Simulation summary

r2SCAN+rVV10 predicts that the (010) surface of CoIr₂Sc₃ in No. 65 (20.1 Å film) has a net spin moment of 0.12 μ_B/atom.